B3 Cr1 (R-3m, #166) / GGA-PBEsol / bulk modulus 266 GPa
Co2 Fe1 In1 N1 (P4/mmm, #123) / GGA-PBEsol / lowest optical phonon at the zone centre (negative if imaginary) 160.7 cm⁻¹
B2 PdAl (Pm-3m, #221), under biaxial strain of -0.8% in the (001) plane / PET-OMAD-S (machine-learned potential) / energy relative to the unstrained cell 0.653 meV/atom / mean in-plane stress, positive in tension -0.969 GPa
Cu4 S1 Se4 Sr4 Te1 (P-1, #2) / r2SCAN meta-GGA / volume 25.7 Å³/atom
CrB-type ScSi (Cmcm, #63), under biaxial strain of +2% in the (100) plane / PET-OMAD-S (machine-learned potential) / volume 18.1 Å³/atom
rock-salt CdTe (Fm-3m, #225), +1.5% biaxial (110) strain at constant perpendicular cell length / HSE06 hybrid DFT / density of states within about 0.2 eV of the Fermi level 0.333 states/eV per atom / mean Fermi velocity 5.033 10⁵ m/s / energy relative to the unstrained cell 3.539 meV/atom / mean in-plane stress, positive in tension 1.671 GPa
Co1 Mn3 Sn4 (P4/mmm, #123) / PET-OMat-S (machine-learned potential) / volume 17.9 Å³/atom
As2 Ta1 (C2/m, #12), strained +1.5% in shear between [010] and [001] / GGA-PBEsol / energy relative to the unstrained cell 1.339 meV/atom / shear stress 1.621 GPa